{"formula": "vacancy-ordered double perovskite cesium tin(IV) chloride", "xc": "r2SCAN+rVV10", "K/G": 1.81, "longitudinal speed of sound [km/s]": 2.72, "shear wave velocity [km/s]": 1.53, "Debye velocity [km/s]": 1.70, "Debye temperature θD [K]": 163, "minimum lattice contribution to the thermal conductivity [W/m-K]": 0.33}